r2SCAN+rVV10 predicts that rhombohedral Mg₂PdAgGeSb (R3m, #160) has a least plasma energy over polarisations of 5.99 eV, a ratio of the second-greatest to the greatest of the three principal plasma energies of 1, a share of sunlight that a flat surface absorbs of 36 %, a transmittance of daylight through a film 10 nm thick of 75 %, a plasmonic quality −ε1/ε2 at 633 nm of 1.19 and a reflectance at 633 nm of 58 %.
DFT (r2SCAN) gives hexagonal barium strontium vanadium oxide BaSrV₂O₆ (P6₃/mmc, #194) a least plasma energy over polarisations of 1.45 eV, a ratio of the second-greatest to the greatest of the three principal plasma energies of 1, a share of sunlight that a flat surface absorbs of 76 %, a transmittance of daylight through a film 10 nm thick of 94 %, a plasmonic quality −ε1/ε2 at 633 nm of 0.00 and a reflectance at 633 nm of 8 %.
DFT (r2SCAN) predicts that cubic magnesium aluminum titanium nitride MgAlTi₆N₈ (Fm3̄m, #225) has a least plasma energy over polarisations of 5.69 eV, a ratio of the second-greatest to the greatest of the three principal plasma energies of 1, a share of sunlight that a flat surface absorbs of 40 %, a transmittance of daylight through a film 10 nm thick of 76 %, a plasmonic quality −ε1/ε2 at 633 nm of 1.04 and a reflectance at 633 nm of 52 %.
r2SCAN+rVV10 predicts that tetragonal La₄Se₄I (I4/m, #87) has a least plasma energy over polarisations of 2.77 eV, a ratio of the second-greatest to the greatest of the three principal plasma energies of 0.61, a share of sunlight that a flat surface absorbs of 63 %, a transmittance of daylight through a film 200 nm thick of 3 %, a plasmonic quality −ε1/ε2 at 555 nm of 0.00 and a reflectance at 555 nm of 16 %.
DFT (r2SCAN) predicts that orthorhombic zirconium tantalum sulfide ZrTa₃S₈ (Pmma, #51) has a least plasma energy over polarisations of 0.67 eV, a ratio of the second-greatest to the greatest of the three principal plasma energies of 0.81, a share of sunlight that a flat surface absorbs of 71 %, a plasmonic quality −ε1/ε2 at 1064 nm of 0.00, a reflectance at 1064 nm of 26 % and a contrast of the reflectance between polarisations at 1064 nm of 32 points.
DFT (r2SCAN) predicts that CsLiCu2Se3 (P42/mmc) has a least plasma energy over polarisations of 1.95 eV, a ratio of the second-greatest to the greatest of the three principal plasma energies of 1, a share of sunlight that a flat surface absorbs of 65 %, a transmittance of daylight through a film 200 nm thick of 25 %, a plasmonic quality −ε1/ε2 at 555 nm of 0.00 and a reflectance at 555 nm of 4 %.
DFT (r2SCAN) predicts that trigonal calcium zirconium nitride CaZr₂N₃ (P3̄m1, #164) has a least plasma energy over polarisations of 2.79 eV, a ratio of the second-greatest to the greatest of the three principal plasma energies of 1, a share of sunlight that a flat surface absorbs of 54 %, a transmittance of daylight through a film 200 nm thick of 11 %, a plasmonic quality −ε1/ε2 at 555 nm of 0.00 and a reflectance at 555 nm of 11 %.
r2SCAN+rVV10 predicts that La2MgS3 (P-3m1) has a least plasma energy over polarisations of 0.69 eV, a ratio of the second-greatest to the greatest of the three principal plasma energies of 1, a share of sunlight that a flat surface absorbs of 52 %, a transmittance of daylight through a film 200 nm thick of 2 %, a plasmonic quality −ε1/ε2 at 555 nm of 0.25 and a reflectance at 555 nm of 25 %.
DFT (r2SCAN) predicts that monoclinic calcium hafnium nitride CaHf₂N₃ (C2/m, #12) has a least plasma energy over polarisations of 4.99 eV, a ratio of the second-greatest to the greatest of the three principal plasma energies of 0.96, a share of sunlight that a flat surface absorbs of 44 %, a transmittance of daylight through a film 200 nm thick of 18 %, a plasmonic quality −ε1/ε2 at 555 nm of 0.00 and a reflectance at 555 nm of 4 %.
r2SCAN+rVV10 predicts that rhombohedral In₃SeS₃ (R3m, #160) has a least plasma energy over polarisations of 1.07 eV, a ratio of the second-greatest to the greatest of the three principal plasma energies of 1, a share of sunlight that a flat surface absorbs of 62 %, a transmittance of daylight through a film 200 nm thick of 14 %, a plasmonic quality −ε1/ε2 at 555 nm of 0.00 and a reflectance at 555 nm of 19 %.
DFT (r2SCAN) predicts that Cu12MgAl3S15Cl (R3m) has a least plasma energy over polarisations of 2.26 eV, a ratio of the second-greatest to the greatest of the three principal plasma energies of 0.91, a share of sunlight that a flat surface absorbs of 54 %, a transmittance of daylight through a film 200 nm thick of 11 %, a plasmonic quality −ε1/ε2 at 555 nm of 0.00 and a reflectance at 555 nm of 8 %.
DFT (r2SCAN) gives rhombohedral magnesium hafnium nitride Mg₃Hf₅N₈ (R3̄m, #166) a least plasma energy over polarisations of 4.70 eV, a ratio of the second-greatest to the greatest of the three principal plasma energies of 1, a share of sunlight that a flat surface absorbs of 52 %, a transmittance of daylight through a film 10 nm thick of 93 %, a plasmonic quality −ε1/ε2 at 633 nm of 0.00 and a reflectance at 633 nm of 12 %.
DFT (r2SCAN) gives orthorhombic neodymium tantalum oxide NdTa₂O₆ (Pmma, #51) a least plasma energy over polarisations of 2.15 eV, a ratio of the second-greatest to the greatest of the three principal plasma energies of 0.86, a share of sunlight that a flat surface absorbs of 69 %, a transmittance of daylight through a film 10 nm thick of 93 %, a plasmonic quality −ε1/ε2 at 633 nm of 0.00 and a reflectance at 633 nm of 10 %.
DFT (PBEsol) gives tetragonal intermetallic Na₂Au₂Zn (I4/mmm, #139) (wavelength: 633, thickness: 10) a least plasma energy over polarisations of 4.91 eV, a ratio of the second-greatest to the greatest of the three principal plasma energies of 0.53, a reflectance at 633 nm of 63 %, a plasmonic quality −ε1/ε2 at 633 nm of 9.82, a lightness L* of 67 and a redness a* of 15.
DFT (r2SCAN) predicts that tetragonal barium strontium bismuth fluoride BaSr₂BiF₄ (P4/mmm, #123) has a least plasma energy over polarisations of 0.04 eV, a ratio of the second-greatest to the greatest of the three principal plasma energies of 1, a share of sunlight that a flat surface absorbs of 51 %, a transmittance of daylight through a film 10 nm thick of 98 %, a plasmonic quality −ε1/ε2 at 633 nm of 0.00 and a reflectance at 633 nm of 60 %.
DFT (r2SCAN) gives LiPo4Te3 (Pm-3m) a least plasma energy over polarisations of 9.27 eV, a ratio of the second-greatest to the greatest of the three principal plasma energies of 1, a share of sunlight that a flat surface absorbs of 5 %, a transmittance of daylight through a film 10 nm thick of 42 %, a plasmonic quality −ε1/ε2 at 633 nm of 7.87 and a reflectance at 633 nm of 95 %.
DFT (r2SCAN) predicts that tetragonal niobium tungsten oxide Nb₂WO₆ (P4₂/mnm, #136) has a least plasma energy over polarisations of 3.50 eV, a ratio of the second-greatest to the greatest of the three principal plasma energies of 0.75, a share of sunlight that a flat surface absorbs of 49 %, a transmittance of daylight through a film 10 nm thick of 69 %, a plasmonic quality −ε1/ε2 at 633 nm of 0.79 and a reflectance at 633 nm of 43 %.
r2SCAN+rVV10 gives trigonal magnesium scandium sulfide Mg₂ScS₃ (P3̄m1, #164) a least plasma energy over polarisations of 1.19 eV, a ratio of the second-greatest to the greatest of the three principal plasma energies of 1, a share of sunlight that a flat surface absorbs of 69 %, a transmittance of daylight through a film 10 nm thick of 89 %, a plasmonic quality −ε1/ε2 at 1550 nm of 4.67 and a reflectance at 1550 nm of 67 %.
DFT (r2SCAN) gives hexagonal radium niobium oxide RaNbO₃ (P6₃/mmc, #194) a least plasma energy over polarisations of 2.12 eV, a ratio of the second-greatest to the greatest of the three principal plasma energies of 0.68, a share of sunlight that a flat surface absorbs of 74 %, a transmittance of daylight through a film 10 nm thick of 89 %, a plasmonic quality −ε1/ε2 at 633 nm of 0.00 and a reflectance at 633 nm of 10 %.
DFT (PBEsol) gives tetragonal lithium calcium lanthanum telluride Li₁₂Ca₂La₂Te₃ (P4/nmm, #129) (wavelength: 800, thickness: 10) a least plasma energy over polarisations of 1.27 eV, a ratio of the second-greatest to the greatest of the three principal plasma energies of 1, a width of the clear window above the lowest plasmon of 0.00 eV, a reflectance at 800 nm of 87 %, a plasmonic quality −ε1/ε2 at 800 nm of 4.08 and a lightness L* of 78.
r2SCAN+rVV10 predicts that tetragonal tantalum nitride Ta₄N₅ (I4/m, #87) has a least plasma energy over polarisations of 2.99 eV, a ratio of the second-greatest to the greatest of the three principal plasma energies of 0.36, a share of sunlight that a flat surface absorbs of 36 %, a transmittance of daylight through a film 10 nm thick of 20 %, a plasmonic quality −ε1/ε2 at 633 nm of 0.06 and a reflectance at 633 nm of 68 %.
DFT (r2SCAN) gives rhombohedral yttrium zinc hafnium nitride Y₈ZnHf₇N₁₆ (R3̄m, #166) a least plasma energy over polarisations of 4.50 eV, a ratio of the second-greatest to the greatest of the three principal plasma energies of 1, a share of sunlight that a flat surface absorbs of 39 %, a transmittance of daylight through a film 10 nm thick of 91 %, a plasmonic quality −ε1/ε2 at 633 nm of 1.91 and a reflectance at 633 nm of 65 %.
DFT (r2SCAN) gives trigonal lanthanum aluminum iodide La₂AlI₃ (P3̄m1, #164) (wavelength: 555, thickness: 200) a least plasma energy over polarisations of 0.04 eV, a ratio of the second-greatest to the greatest of the three principal plasma energies of 1, a reflectance at 555 nm of 17 %, a plasmonic quality −ε1/ε2 at 555 nm of 0.00, a lightness L* of 50 and a redness a* of 13.
DFT (PBEsol) predicts that orthorhombic rubidium copper selenide Rb₃Cu₅Se₅ (C222₁, #20) (wavelength: 2480, thickness: 10) has a least plasma energy over polarisations of 0.13 eV, a ratio of the second-greatest to the greatest of the three principal plasma energies of 0.95, a width of the clear window above the lowest plasmon of 1.20 eV, a reflectance at 2480 nm of 55 %, a plasmonic quality −ε1/ε2 at 2480 nm of 0.68 and a lightness L* of 34.